An O atom (neighbours Zn at 1.98 Å (which has 4 O), In at 2.05 Å (4 O), In at 2.07 Å (5 O); 2.35 Å from the defect) at an O vacancy (charge +2; the missing O was bonded to 2 In and 2 Zn; nearest metals In at 2.4 Å, In at 2.5 Å, Zn at 2.6 Å, Zn at 2.6 Å and Zn at 3.4 Å) in a-In-Zn-O (cation ratio In:Zn = 1:5) (1 eV smearing, energy calibration from the experimental ZnO peak position) was studied in LAK with a full core hole on r2SCAN geometries (remark: not checked against measurements; a learned potential made the glass), where its peak cross-section of the O K-edge absorption (1st of 2 peaks) equals 1.09 Mb and its peak cross-section of the O K-edge absorption (2nd of 2 peaks) equals 0.55 Mb.

Within LAK with a full core hole on r2SCAN geometries, an O atom (neighbours In at 2.09 Å (which has 5 O), In at 2.09 Å (5 O), Ga at 2.09 Å (6 O)) in a-InGaZnO (In:Ga:Zn = 2:3:1) (quenched sample no. 4, free of defects, convolved with a 1 eV broadening function, energies calibrated on the observed peak of ZnO) (remark: not checked against measurements; a learned potential made the glass) is found to have a peak cross-section of the O K-edge absorption (1st of 4 peaks) of 0.75 Mb, a peak cross-section of the O K-edge absorption (2nd of 4 peaks) of 1.01 Mb, a peak cross-section of the O K-edge absorption (3rd of 4 peaks) of 0.58 Mb and a peak cross-section of the O K-edge absorption (4th of 4 peaks) of 0.42 Mb.

An O atom (neighbours Ga at 1.80 Å (which has 4 O), Ga at 1.84 Å (4 O), Zn at 2.03 Å (4 O)) in low-density non-crystalline InGaZnO4 (mass density 4.75 g/cm³) (quenched sample no. 6, free of defects, convolved with a 1 eV broadening function, energies calibrated on the observed peak of ZnO) was studied in r2SCAN with half a core hole (remark: not checked against measurements; a learned potential made the glass), where its peak cross-section of the O K-edge absorption (1st of 2 peaks) equals 1.23 Mb and its peak cross-section of the O K-edge absorption (2nd of 2 peaks) equals 1.22 Mb.

Within LAK with a full core hole on r2SCAN geometries, an O atom (neighbours Ga at 1.84 Å (which has 4 O), Ga at 1.85 Å (4 O), Zn at 2.10 Å (4 O)) in a-Ga-Zn-O (cation ratio Ga:Zn = 5:1) (quenched sample no. 2, free of defects, convolved with a 1 eV broadening function, energies calibrated on the observed peak of ZnO) (remark: not checked against measurements; a learned potential made the glass) is found to have a peak cross-section of the O K-edge absorption (1st of 3 peaks) of 1.25 Mb, a peak cross-section of the O K-edge absorption (2nd of 3 peaks) of 0.88 Mb and a peak cross-section of the O K-edge absorption (3rd of 3 peaks) of 0.39 Mb.

Within LAK with a full core hole on r2SCAN geometries, an O atom (neighbours In at 2.10 Å (which has 6 O), In at 2.24 Å (6 O), In at 2.31 Å (6 O), In at 2.31 Å (6 O)) in In2O3 with an amorphous structure (quenched sample no. 5, free of defects, convolved with a 1 eV broadening function, energies calibrated on the observed peak of ZnO) (remark: not checked against measurements; a learned potential made the glass) is found to have a peak cross-section of the O K-edge absorption (1st of 2 peaks) of 1.13 Mb and a peak cross-section of the O K-edge absorption (2nd of 2 peaks) of 0.71 Mb.

Within r2SCAN with a full core hole, an O atom (neighbours Ga at 1.81 Å (which has 4 O), Ga at 2.00 Å (5 O), In at 2.19 Å (6 O)) in a-In-Ga-O (cation ratio In:Ga = 2:1) (quenched sample no. 1, free of defects, convolved with a 1 eV broadening function, energies calibrated on the observed peak of ZnO) (remark: not checked against measurements; a learned potential made the glass) is found to have a peak cross-section of the O K-edge absorption (1st of 2 peaks) of 1.20 Mb and a peak cross-section of the O K-edge absorption (2nd of 2 peaks) of 0.69 Mb.

Within r2SCAN with half a core hole, an O atom (neighbours Ga at 1.89 Å (which has 5 O), Zn at 1.99 Å (4 O), Zn at 1.99 Å (4 O), Zn at 2.00 Å (4 O)) in a-InGaZnO (In:Ga:Zn = 1:3:2) (quenched sample no. 8, free of defects, convolved with a 1 eV broadening function, energies calibrated on the observed peak of ZnO) (remark: not checked against measurements; a learned potential made the glass) is found to have a peak cross-section of the O K-edge absorption (1st of 2 peaks) of 1.03 Mb and a peak cross-section of the O K-edge absorption (2nd of 2 peaks) of 1.53 Mb.

An O atom (neighbours Ga at 1.84 Å (which has 4 O), Ga at 1.95 Å (3 O), Zn at 2.03 Å (4 O), Zn at 2.38 Å (5 O); 3.26 Å from the defect) at an O vacancy (charge 0; the missing O was bonded to 2 Ga and 1 Zn; nearest metals Ga at 1.5 Å, Ga at 1.5 Å, Zn at 2.3 Å, Ga at 2.9 Å and Ga at 3.3 Å) in a-Ga-Zn-O (cation ratio Ga:Zn = 2:1) (1 eV smearing, energy calibration from the experimental ZnO peak position) was studied in r2SCAN with a full core hole (remark: not checked against measurements; a learned potential made the glass), where its peak cross-section of the O K-edge absorption (1st of 2 peaks) equals 1.03 Mb and its peak cross-section of the O K-edge absorption (2nd of 2 peaks) equals 0.87 Mb.

Within LAK with a full core hole on r2SCAN geometries, an O atom (of a hydroxyl; neighbours Zn at 1.99 Å (which has 4 O), Zn at 2.03 Å (4 O), Zn at 2.12 Å (6 O); H at 0.986 Å; 0.99 Å from the defect) at interstitial H (charge +1; as a hydroxyl; nearest metals Zn at 2.3 Å, Zn at 2.4 Å, In at 2.5 Å, Zn at 2.5 Å and Zn at 2.6 Å) in a-In-Zn-O (cation ratio In:Zn = 1:2) (1 eV smearing, energy calibration from the experimental ZnO peak position) (remark: not checked against measurements; a learned potential made the glass) is found to have a peak cross-section of the O K-edge absorption (the only peak) of 1.42 Mb.

An O atom (neighbours Ga at 1.90 Å (which has 4 O), Ga at 1.91 Å (5 O), In at 2.18 Å (5 O)) in a-InGaZnO (In:Ga:Zn = 1:4:1) (quenched sample no. 5, free of defects, convolved with a 1 eV broadening function, energies calibrated on the observed peak of ZnO) was studied in LAK with a full core hole on r2SCAN geometries (remark: not checked against measurements; a learned potential made the glass), where its peak cross-section of the O K-edge absorption (1st of 3 peaks) equals 1.30 Mb, its peak cross-section of the O K-edge absorption (2nd of 3 peaks) equals 0.56 Mb and its peak cross-section of the O K-edge absorption (3rd of 3 peaks) equals 0.37 Mb.

Within r2SCAN with half a core hole, an O atom (neighbours In at 2.12 Å (which has 5 O), In at 2.16 Å (6 O), In at 2.18 Å (5 O), In at 2.24 Å (5 O)) in amorphous In-Zn oxide (In:Zn = 2:1) (defect-free, quenched sample 2, 1 eV broadening, energy scale calibrated to ZnO's measured peak) (remark: not checked against measurements; a learned potential made the glass) is found to have a peak cross-section of the O K-edge absorption (1st of 3 peaks) of 1.41 Mb, a peak cross-section of the O K-edge absorption (2nd of 3 peaks) of 0.90 Mb and a peak cross-section of the O K-edge absorption (3rd of 3 peaks) of 0.58 Mb.

Within r2SCAN with a full core hole, an O atom (neighbours Ga at 1.84 Å (which has 4 O), Ga at 2.00 Å (5 O), Zn at 2.05 Å (4 O), Zn at 2.18 Å (5 O)) in amorphous In-Ga-Zn oxide (In:Ga:Zn = 3:2:1) (defect-free, quenched sample 7, 1 eV broadening, energy scale calibrated to ZnO's measured peak) (remark: not checked against measurements; a learned potential made the glass) is found to have a peak cross-section of the O K-edge absorption (1st of 2 peaks) of 1.25 Mb and a peak cross-section of the O K-edge absorption (2nd of 2 peaks) of 0.94 Mb.

Within r2SCAN with a full core hole, an O atom (neighbours Ga at 1.96 Å (which has 4 O), Zn at 2.02 Å (4 O), Ga at 2.07 Å (4 O), Zn at 2.10 Å (4 O); 2.48 Å from the defect) at an O vacancy (charge +2; the missing O was bonded to 1 Ga and 3 Zn; nearest metals Ga at 2.1 Å, Zn at 2.3 Å, Zn at 2.4 Å, Zn at 2.5 Å and Zn at 3.2 Å) in a-Ga-Zn-O (cation ratio Ga:Zn = 1:2) (1 eV smearing, energy calibration from the experimental ZnO peak position) (remark: not checked against measurements; a learned potential made the glass) is found to have a peak cross-section of the O K-edge absorption (1st of 3 peaks) of 1.17 Mb, a peak cross-section of the O K-edge absorption (2nd of 3 peaks) of 1.03 Mb and a peak cross-section of the O K-edge absorption (3rd of 3 peaks) of 0.46 Mb.

An O atom (neighbours Ga at 1.83 Å (which has 4 O), Ga at 1.89 Å (5 O), Ga at 2.01 Å (6 O)) in amorphous Ga2O3 (defect-free, quenched sample 6, 1 eV broadening, energy scale calibrated to ZnO's measured peak) was studied in r2SCAN with half a core hole (remark: not checked against measurements; a learned potential made the glass), where its peak cross-section of the O K-edge absorption (1st of 3 peaks) equals 1.11 Mb, its peak cross-section of the O K-edge absorption (2nd of 3 peaks) equals 1.05 Mb and its peak cross-section of the O K-edge absorption (3rd of 3 peaks) equals 1.15 Mb.

Within r2SCAN with half a core hole, an O atom (neighbours Zn at 1.92 Å (which has 4 O), Zn at 1.94 Å (4 O), In at 2.02 Å (4 O)) in a-InGaZnO (In:Ga:Zn = 1:3:6) (quenched sample no. 7, free of defects, convolved with a 1 eV broadening function, energies calibrated on the observed peak of ZnO) (remark: not checked against measurements; a learned potential made the glass) is found to have a peak cross-section of the O K-edge absorption (1st of 2 peaks) of 0.98 Mb and a peak cross-section of the O K-edge absorption (2nd of 2 peaks) of 0.59 Mb.

An O atom (neighbours Ga at 1.86 Å (which has 4 O), In at 2.02 Å (4 O), In at 2.34 Å (5 O); 1.7 Å from the defect) at an O vacancy (charge +2; the missing O was bonded to 2 In and 1 Ga; nearest metals In at 1.6 Å, Ga at 2.6 Å, In at 2.6 Å, Ga at 3.1 Å and Ga at 3.6 Å) in a-In-Ga-O (cation ratio In:Ga = 1:2) (1 eV smearing, energy calibration from the experimental ZnO peak position) was studied in r2SCAN with half a core hole (remark: not checked against measurements; a learned potential made the glass; includes a lasting rearrangement of the glass), where its peak cross-section of the O K-edge absorption (1st of 3 peaks) equals 1.11 Mb, its peak cross-section of the O K-edge absorption (2nd of 3 peaks) equals 0.92 Mb and its peak cross-section of the O K-edge absorption (3rd of 3 peaks) equals 0.76 Mb.